Mg diffusion along the [1-210] symmetric tilt boundary with a (10-11) boundary plane in hcp Ru was studied in r²SCAN (remark: this method missed its lab check), where its segregation energy relative to the most stable site in bulk Ru (negative = favourable) equals -0.31 eV.

Within HSE06-D3(BJ)//r2SCAN+rVV10, the etch step (*O)SiF3 + NF3(g) → *ONF2 + SiF4(g) (NF3 breaking the last Si-O back bond; once the site has reacted with 2 HF) on amorphous SiO2 surface with 4.1 fluorine atoms per square nanometer (Si site, reactant r(Si-F) = 1.56, 1.57, 1.57 Å and r(Si-O) = 1.60 Å, rupture of the 1.60 Å bond, A_cell = 1.45 nm²) (remark: not checked against measurements; one patch of a glass that a learned potential made; one site of one small amorphous model; the surface is metastable, as it has a lower form) is found to have a binding energy of the reactant to the surface (negative if bound) of -0.12 eV and a reaction energy from separated reactants to separated products of -0.23 eV.